DFT results

Within PBEsol, NiGaF₆ (R3̄) is found to have a lattice parameter a of 4.887 Å and a length of lattice vector c of 12.98 Å. Within HSE06, GaAl₄PSb₄ (Imm2) is found to have a calculated smallest valence-to-conduction band gap at the same k-point of 1.145 eV. A Ti substitutional on Zr (14-fold site) in Zr₃Pt₅ (P4/mmm) (1 in 12) was studied in r2SCAN+SOC, where its electronic density of states near the Fermi level (within about 0.4 eV) equals 0.461 states/eV per atom. Within r2SCAN, a neutral Tl-on-Ba antisite in Ba2TlPCl2 (P-6m2) (24-atom cell) is found to have a net spin magnetic moment per cell of 1 μ_B and a largest local magnetic moment (spin contribution) of 0.092 μ_B. Sr substituting for Sc in YScO3 (Pnma) (1 in 8) was studied in r2SCAN+D3(BJ)-ATM, where its calculated widest DOS gap near the Fermi level EF equals 4.196 eV and its calculated energy gap between occupied and unoccupied states equals 0.564 eV. Experimentally, YScO3 (phase not stated) has a band gap of 5.8 eV (film, co-sputtered on Ge). Within HSE06, the (101) surface of TaNb₄Ga₃ (I4/mcm) (11.3 Å film) (remark: doubtful: it includes the strain energy of another functional's geometry) is found to have a γ_surf of 2.4 J/m². Within HSE06, a Cr substitutional on Zn in Ti₂ZnN (P6₃/mmc) (1 in 8) is found to have a substitution energy E_sub of 1.0 eV. Within HSE06, the (101̄0) surface of Sr₃RhIn₃Sn₂ (P6̄2m) (13.3 Å film) is found to have a calculated band-gap energy of 0.0 eV.